HSE06 predicts that a (10-10) film of LaPtPdIn (about 8 Å thick, with Lu for the outermost La) has an average DOS within approximately ±0.2 eV of the Fermi level of 0.477 states/eV per atom.

LDA gives Fe$_{2}$NiPd (I4/mmm) an average DOS within approximately ±0.2 eV of the Fermi level of 0.666 states/eV per atom, a mean Fermi velocity ⟨v$_{F}$⟩ of 4.155 10⁵ m/s, a spin polarisation of the electronic states near the Fermi level of -40.28 % and a highest spin moment of any atom of 2.646 μB.